First-principles data

Compound & System & Functional & Remark & Activation energy E$_{a}$ referenced to the adsorbed state [eV] & Apparent barrier (transition state vs. separated reactants) [eV] \\
\hline
pristine TiN(100) & reaction HfCp2Cl2 → Hf(C5H5)Cl2* + C5H5* (HfCp2Cl2 = dichlorobis(cyclopentadienyl)hafnium), in-plane cell area 1.16 nm² & r2SCAN+rVV10 & this method missed its lab check on barriers; the path was followed in a higher electronic state & 1.22 & -0.10 \\
W(110) (clean surface) & reaction SiMe2(C2H4CF3)(NMe2) → SiMe2(C2H4CF3)* + NMe2* (SiMe2(C2H4CF3)(NMe2) = (dimethylamino)dimethyl(3,3,3-trifluoropropyl)silane), in-plane cell area 1.13 nm² & RPBE//r2SCAN+rVV10 & r2SCAN+rVV10 missed its lab check on barriers; a lower path may exist; crowded by its periodic images & 1.12 & 1.85 \\